{"compound": "Sr4N2ClI", "space_group": "R-3m", "method": "r²SCAN", "softest optical mode frequency at q = 0 (negative if unstable) [1/cm]": 44.42, "mean κ_lat (T = 300 K) [W/(m K)]": 2.971, "κL perpendicular to c at 300 K [W/(m K)]": 3.777, "phonon thermal conductivity along the c-axis at 300 K [W/(m K)]": 1.359, "isotopically pure lattice thermal conductivity κ_pure at 300 K, averaged over x, y and z [W/(m K)]": 2.991}
{"compound": "NbVMo", "space_group": "P3m1, #156", "method": "SevenNet-l3i5 (machine-learned potential)", "softest optical mode frequency at q = 0 (negative if unstable) [1/cm]": 124.8}
{"compound": "Tl₄PI", "space_group": "R-3m, #166", "system": "using the Cs₄PI cell parameters", "method": "r²SCAN", "softest optical mode frequency at q = 0 (negative if unstable) [1/cm]": -89.71}
{"compound": "In₃Al₂P₄Sb", "space_group": "Imm2, #44", "system": "+1.6% uniaxial deformation along [100], cell otherwise fixed", "method": "r²SCAN", "softest optical mode frequency at q = 0 (negative if unstable) [1/cm]": 47.11}
{"compound": "Hf5GaN4", "space_group": "I4/m", "system": "at 6 GPa", "method": "PBEsol", "softest optical mode frequency at q = 0 (negative if unstable) [1/cm]": 92.39}
{"compound": "Mg2HfZrCu4", "space_group": "P4/mmm", "method": "PBEsol", "softest optical mode frequency at q = 0 (negative if unstable) [1/cm]": 63.84, "basal-plane ρe-ph at 300 K [μΩ-cm]": 16.31, "e-ph resistivity at 300 K (I ∥ c) [μΩ-cm]": 15.97, "λep": 0.273, "electron mean free path at 300 K [nm]": 9.063}
{"compound": "Ti₂Ag", "space_group": "I4/mmm, #139", "system": "-1.5% uniaxial deformation along [001], cell otherwise fixed", "method": "HSE06", "softest optical mode frequency at q = 0 (negative if unstable) [1/cm]": 135.2}
{"compound": "Hf2SnSe6", "space_group": "P-3m1", "system": "+0.5% biaxial strain in the (0001) plane", "method": "r2SCAN+D3(BJ)", "softest optical mode frequency at q = 0 (negative if unstable) [1/cm]": 17.11}
{"compound": "ZrCuGa₂", "space_group": "P4/mmm, #123", "system": "pressurized to 1.5 GPa", "method": "SG4", "softest optical mode frequency at q = 0 (negative if unstable) [1/cm]": 103.4}
{"compound": "Au₂HgCl₂Br₂", "space_group": "C2, #5", "system": "using the Ag₂HgCl₂Br₂ cell parameters", "method": "PBEsol", "softest optical mode frequency at q = 0 (negative if unstable) [1/cm]": -33.37}
{"compound": "Mg3Cu2In", "space_group": "P4/mmm", "method": "r²SCAN", "softest optical mode frequency at q = 0 (negative if unstable) [1/cm]": 60.29}
{"compound": "MnRh4", "space_group": "I4/m", "method": "PET-OMat-S (machine-learned potential)", "remark": "not the ground state", "softest optical mode frequency at q = 0 (negative if unstable) [1/cm]": 150.8}
{"compound": "Sn5GeSi4C2", "space_group": "Cm", "system": "-1% biaxial strain in the (001) plane", "method": "PET-MAD-S 1.6 (machine-learned potential)", "softest optical mode frequency at q = 0 (negative if unstable) [1/cm]": 62.90}
{"compound": "Zn₂PtAg", "space_group": "Pmmm, #47", "method": "PBEsol", "softest optical mode frequency at q = 0 (negative if unstable) [1/cm]": 75.74, "λep": 0.336, "electron mean free path at 300 K [nm]": 15.46}
{"compound": "BaY2O2", "space_group": "I4/mmm", "method": "HSE06", "softest optical mode frequency at q = 0 (negative if unstable) [1/cm]": 35.29}
{"compound": "In2Te2BrI", "space_group": "Cm", "method": "HSE06+D3", "softest optical mode frequency at q = 0 (negative if unstable) [1/cm]": 21.91}
{"compound": "InBr₂I", "space_group": "C2/m, #12", "method": "rVV10", "softest optical mode frequency at q = 0 (negative if unstable) [1/cm]": 14.28}
{"compound": "CaIn2PbBr6", "space_group": "R3", "system": "-1.5% uniaxial strain along [0001]", "method": "PBEsol", "softest optical mode frequency at q = 0 (negative if unstable) [1/cm]": 34.58, "ε∞ (isotropic average)": 4.495, "mean long-wavelength refractive index": 2.120, "birefringence (ne − no)": -0.060}
{"compound": "Mn₂CoGa", "space_group": "P4mm, #99", "method": "PBEsol", "remark": "doubtful", "softest optical mode frequency at q = 0 (negative if unstable) [1/cm]": 187.0}
{"compound": "TlAlS₂", "space_group": "I-4m2, #119", "method": "r²SCAN", "softest optical mode frequency at q = 0 (negative if unstable) [1/cm]": 43.22, "mean κ_lat (T = 300 K) [W/(m K)]": 2.735, "κL perpendicular to c at 300 K [W/(m K)]": 3.806, "phonon thermal conductivity along the c-axis at 300 K [W/(m K)]": 0.594, "isotopically pure lattice thermal conductivity κ_pure at 300 K, averaged over x, y and z [W/(m K)]": 2.753}
{"compound": "Na₃HgF₆", "space_group": "R3, #146", "system": "pressurized to 4 GPa", "method": "r²SCAN", "softest optical mode frequency at q = 0 (negative if unstable) [1/cm]": 52.42}
{"compound": "Y₄Sn₂N", "space_group": "I4/mmm, #139", "method": "PBEsol", "softest optical mode frequency at q = 0 (negative if unstable) [1/cm]": 79.34, "basal-plane ρe-ph at 300 K [μΩ-cm]": 118.2, "e-ph resistivity at 300 K (I ∥ c) [μΩ-cm]": 95.16, "λep": 0.543, "electron mean free path at 300 K [nm]": 2.389}
{"compound": "Cd3ZnSe3Te", "space_group": "Cm", "method": "Stillinger-Weber (force field)", "softest optical mode frequency at q = 0 (negative if unstable) [1/cm]": 65.54}
{"compound": "K₂Li₄BiSb", "space_group": "Pmm2, #25", "system": "uniaxial [001] strain of -1.5%", "method": "MACE-MPA-0 (machine-learned potential)", "softest optical mode frequency at q = 0 (negative if unstable) [1/cm]": 59.36}